With RPBE//rev-vdW-DF2, we obtain for atomic H adsorbed on Mo(110) precovered with 1.1 PhMe per nm² (in-plane cell area 1.75 nm²) (remark: the same calculation in rev-vdW-DF2 missed its lab check on clean surfaces) an E_f [reference species: H2(g)] of -0.58 eV.

With r2SCAN+rVV10 on r2SCAN geometries, we obtain for an added Zn atom in a-La2Si2O7 (q = +1, EF = Eg/2 above the VBM, average of the lowest-energy sites of all cells) (remark: not checked against measurements; a learned potential made the glass; charge or spin leaves the guest in some cells) a dissolution energy relative to bulk Zn of 0.65 eV and a solution energy relative to a free zinc atom of -1.03 eV.

With PBEsol, we obtain for the band of the symmetric Hf-N stretch of N bonded to two C and Hf (mixed with the rock of CH3 bonded to N; symmetric N-C stretch of CH3 bonded to N; one mode per cell) at the reacting site after the step Mg-O-H* + Hf(NMe2)4 → Mg-O-Hf(NMe2)3* + HNMe2 (earlier: MgCp2 binds at O-H and loses Cp as CpH, then H2O replaces the grafted group's Cp with OH, releasing CpH) on hydroxylated (101) face of α-cristobalite SiO2 with 4.9 OH nm⁻² present as single silanols (in-plane cell area of 1.6 nm²) (remark: the product may have lower forms) an average length of the stretching bonds of 2.037 Å.

With harmonic transition-state theory on rev-vdW-DF2, we obtain for SiH4(a) → SiH3(a) + H(a) on Si-terminated NbSi2(10-12) predosed to a coverage of 5.2 I atoms/nm² (in-plane cell area 1.53 nm²) (remark: this method missed its lab check on clean surfaces' barriers; the surface itself rearranges; the layer rearranges into a higher form than its reference, and a lower one may exist) a log10 of the reactive sticking coefficient at 300 °C, neglecting site blocking by the layer of -1.4.

Calculations on the band of the symmetric stretch of H bonded to Hf and Si (mixed with the antisymmetric stretch of H bonded to Hf and Si; 2 modes per cell) at the reacting site after the step O-H* + SiH3(NSi2H6) → O-SiH3* + disilazane on HfO2(-111) (monoclinic, hydroxylated, terminal OH 2.3/nm², bridging OH 2.3/nm²) (in-plane cell area of 1.3 nm²) with r2SCAN+rVV10 (remark: such values missed their lab check in r2SCAN+rVV10; the product may have lower forms) yield an intensity-weighted average harmonic wavenumber of 1325 cm^-1 and a harmonic band position after H → D exchange of 955 cm^-1.

Calculations on Al-site Ta in ordered In0.25Al0.75P (P-43m) (chemically ordered alloy, elemental reservoirs (Δμi = 0 for all species)) with HSE06 (remark: a hybrid suits this metal reservoir poorly; not checked against measurements) yield a formation energy (EF = Eg/2) of 2.35 eV, a lowest-formation-energy charge state at midgap of 1 e, a formation energy (charge +2, Fermi level at VBM) of 0.57 eV, a formation energy (charge +1, Fermi level at VBM) of 1.15 eV and a formation energy (charge 0, Fermi level at VBM) of 2.48 eV.

Calculations on the N-vacancy pair (N_O–V_Al) in theta-aluminium oxide (charge -1, spin 1/2, on the Al site with 4 O at a mean 1.77 Å and the O site with 3 Al at a mean 1.79 Å, about C1 symmetry, nucleus: Al with 5 O at 1.79 to 2.06 Å, part of the defect, 4.82 Å from the atom with the most spin) with r2SCAN on HSE06 geometries (remark: this charge is never the stable one; the isotropic part lacks core polarization) yield a ²⁷Al isotropic hyperfine coupling constant of 0.04 MHz and an axial part b of the aluminum-27 hyperfine interaction (A∥ = A_iso + 2b) of 0.15 MHz.

With optB88-vdW on rev-vdW-DF2 geometries, we obtain for an ordered monolayer of the carboxylic acid C13H26O2 (R-COOH → RCOO* + H*, R = dodecyl, H* on a surface anion) on bare β-Ga2O3(010) (remark: not checked against measurements; the uncoated surface has a lower, rebuilt form; a small difference, which magnifies errors) a reaction energy ΔEr per molecule inserted into the monolayer (from 1.46 to 2.91 molecules/nm², negative if downhill) of -3.2 eV and a reaction energy ΔEr per molecule inserted into the monolayer (from 2.91 to 4.37 molecules/nm², negative if downhill) of -3.6 eV.

With LAK on r2SCAN geometries, we obtain for an O atom (bonded to 1 In and 3 Zn at 1.95 to 2.21 Å) in amorphous In-Zn oxide (In:Zn = 1:5) (defect-free, quenched sample 4) (remark: such values missed their lab check; a learned potential made the glass) a C_Q (e²qQ/h) of ¹⁷O of 2.61 MHz.

With ωB97M-V/SMD//B3LYP-D4, we obtain for the first transition state in the aqueous cleavage of the Si-Si bond of Si(OH)F-Si on an edge of a ten-atom cage cut from silicon and capped with H, as on a (100) face (a cluster model of silicon) by water (helped by H3PO4) (3 further explicit waters, etchant at 1 mol/L, associative path; at this point: Si-O forms and H transfer) a Wiberg bond index of the Si–Si bond to the leaving group of 0.91, a central Si atomic charge (IAO) of 1.14 e, a net atomic charge of the leaving Si from IAO population analysis of -0.02 e and a Wiberg bond order (WBO) of the forming silicon–oxygen bond of 0.38.

Calculations on an O atom (bonded to 3 Ga; 2.96 Å from the defect) at an O vacancy with one H 2.5 Å away (charge +1; as H on metal; the missing O was bonded to 3 Ga; the metals nearest to the vacant site are Ga at 1.8 Å, Ga at 2.2 Å, Ga at 2.3 Å, Zn at 2.8 Å and Ga at 3.1 Å) in amorphous indium gallium zinc oxide with an atomic ratio of In:Ga:Zn = 1:4:1 with r2SCAN (remark: such values missed their lab check; a learned potential made the glass) yield a C_Q (e²qQ/h) of ¹⁷O of 6.34 MHz and an asymmetry parameter of the nuclear quadrupole interaction of 0.45.

Calculations on La-site Ge in hexagonal lanthanum(III) oxide (P-3m1) (charge 0, spin 1/2, about C3v symmetry, nucleus: O with 5 La at 2.39 to 2.84 Å, 3.39 Å from the atom with the most spin, mean of 3 alike) with r2SCAN on HSE06 geometries (remark: this charge is never the stable one) yield a CQ(¹⁷O) of 1.35 MHz and a Voronoi spin population of the atom of 0.015 electrons.

Calculations on the dissociation of adsorbed HCl into adsorbed Cl and H on the Si-terminated (112) surface of tetragonal WSi2 at an initial nitrogen coverage of 7.2 atoms/nm² (in-plane cell area 1.24 nm²) with optB88-vdW//rev-vdW-DF2 (remark: the same calculation in rev-vdW-DF2 missed its lab check on clean surfaces' barriers; the surface itself rearranges; an adsorbed state may be short-lived; the saddle has no imaginary mode on a rigid slab) yield a barrier height from the adsorbed reactant to the transition state of 0.10 eV.

Calculations on boron trapped by the aluminum vacancy in TiAlN2 (I4_1/amd) (B coordinated to 3 N, one Ti atom shifted from its own site onto the Al sublattice) with RPBE on rescaled r2SCAN geometries (remark: not checked against measurements; the lone vacancy reconstructs, with one Ti atom moved from its own site to a site of Al) yield an Eb of interstitial B to the vacancy (no ZPE, Eb > 0 for attraction) of 3.66 eV and a zero-point-corrected vacancy binding energy E_bind of interstitial B (ZPE from r2SCAN, positive when binding is favorable) of 3.67 eV.

Calculations on the recoil ejection of C from the surface of free sheet of graphene (kick 25° from the outward normal at a random open azimuth to the C atom, which has 3 C-C bonds to the surface and is outermost, 3.91 nm² cell at 0 K, one trajectory after a recoil of 22.07 eV) with r2SCAN molecular dynamics yield a height of the C atom above its initial position at 35.94 fs of 3.52 Å and a height of the C atom above its initial position at 44.63 fs of 4.02 Å.

Calculations on the band of the antisymmetric Si-C stretch of CH3 bonded to Si (mixed with the rock of CH3 bonded to Si; 2 modes per cell) at the reacting site after the step SiMe3(NMe2) → SiMe3* + NMe2* on bare Al(111) (1.1 nm² cell) with r2SCAN+rVV10 (remark: such values missed their lab check in r2SCAN+rVV10; the product may have lower forms) yield an intensity-weighted average harmonic wavenumber of 674 cm^-1 and a harmonic band position after H → D exchange of 528 cm^-1.

Calculations on a single Pb atom adsorbed on Pd(111) with PBEsol yield a nearest-neighbour distance to Pd at the saddle point for the most facile hop of 2.61 Å, an adatom z coordinate at the saddle point of the easiest hop, with the clean surface's topmost atom at z = 0 of 2.13 Å, a Bader partial charge at the lowest-barrier hop's transition state of 0.62 e and a Hirshfeld spin moment (absolute value) of the diffusing adatom at the top of the lowest hopping barrier of 0.00 Bohr magnetons.

Calculations on gaseous As(iPr)3 (name: triisopropylarsine) with binary-encounter-Bethe (BEB) theory on Hartree-Fock orbitals with an ωB97M-V threshold (remark: this method missed its lab check) yield a peak electron-impact total ionization cross section (TICS) of 28.3 Å².

With RPBE//r2SCAN+rVV10, we obtain for the reaction OH* + N2H4 → NHNH2* + H2O (surface group's replacement) on OH-terminated anatase TiO2(001) with 4.7 terminal OH groups per nm² (A = 1.28 nm² per surface cell) (remark: not checked against measurements) an adsorption energy before reaction, E(adsorbed) − E(separated) of 0.23 eV, an energy of the separated products relative to the separated reactants of 0.68 eV, an E(separated products, best site found) − E(separated reactants) of 0.30 eV, a reaction energy from separated reactants to adsorbed products, before desorption of 0.95 eV and a desorption energy E_des (gaseous product) of -0.27 eV.

Calculations on antipolar o-Hf0.5Zr0.5O2 (Pbca) with 3.12% Ba cation substitution compensated by 1.56% vacancies on the O sublattice (polar-phase (001) in-plane lattice, ε∥ = +2%, this phase in its lowest-energy epitaxial orientation, single quasirandom Zr16Hf15BaO63 supercell) with r2SCAN (remark: not checked against measurements) yield a minimum pseudocubic lattice parameter of 4.966 Å, a second-longest pseudocubic lattice parameter of 5.156 Å and a pseudocubic long-axis length of 5.394 Å.

Calculations on gaseous Cu(NHMe) (name: (methylamido)copper) with binary-encounter-Bethe (BEB) theory on G0W0 levels//ωB97X-D3(BJ) (remark: not checked against measurements) yield a ⟨σ_ion v⟩ for Maxwellian electrons at kT_e = 2 eV of 5.6e-16 m³/s, a ⟨σ_ion v⟩ for Maxwellian electrons at kT_e = 3 eV of 3.3e-15 m³/s, a ⟨σ_ion v⟩ for Maxwellian electrons at kT_e = 5 eV of 1.7e-14 m³/s and a ⟨σ_ion v⟩ for Maxwellian electrons at kT_e = 10 eV of 7.4e-14 m³/s.

With HISS, we obtain for an O vacancy with added H near the Al2O3/GaN(0001) interface (1.1 Å deep in a-Al2O3 on N-face GaN (000-1), interface 2) (remark: one site in one model; one charge is only metastable; the passivant doesn't stay bonded at the defect; includes a wider rearrangement of the stack; its depth differs with its charge; the same calculation in HSE06 missed its lab check) a Fermi level position above the GaN VBM where the stable charge state changes between +1 and 0 of 4.18 eV.

With PBEsol on r2SCAN+rVV10 geometries, we obtain for an MFM capacitor at V = 0 (film: Pca21 ZrO2 (001), both electrodes: TiN (111) with Ti termination) (8 cation planes thick, rock-salt TiN strained to fit the film, abrupt single-domain model, polarization counted from cubic fluorite, with 1 O removed for each outermost cation at its top interface, polarized away from the top interface) (remark: not checked against measurements; includes any change in the interface's reconstruction) an energy relative to the stoichiometric interface (O2 reference at 0 K, uncorrected) of 5.32 eV per O removed.

With r2SCAN ΔSCF on r2SCAN+rVV10 geometries, we obtain for a surface O atom (bonded to Zr, and to Zr of the adsorbate; accepting an H bond from O; 0.5 Å above the adsorbate-free surface's top heavy atom) beside the adsorbed product of the step O-H* + O-Zr(C5H5)(NMe2)2* → (O)2Zr(C5H5)(NMe2)* + HNMe2 (earlier: ZrCp(NMe2)3 binds at O-H and loses NMe2 as HNMe2) on hydroxyl-covered monoclinic ZrO2(-111) with a bridging OH density of 4.5 × 10¹⁴ cm⁻² (θ = 0.75 nm⁻²) (remark: its lab check passed, but had no case like this; the product may have lower forms) an O 1s core-level binding energy (CLBE, from the surface's pre-adsorption vacuum level, aligned to one measured peak) of 533.71 eV, an O 1s core-level shift with respect to the substrate line of -0.95 eV, an initial-state part of BE(O 1s) − BE(substrate O 1s) of -0.90 eV and an O 1s XPS shift due to final-state effects, measured from the substrate's own peak of -0.05 eV.